* IrLaGe in No. 194, (11-20) surface plane, film thickness 6.4 Å: HSE06 work function 3.45 eV
* Mo2ZrB4 in No. 71: SevenNet-0 (machine-learned potential) energy of formation -0.76 eV per atom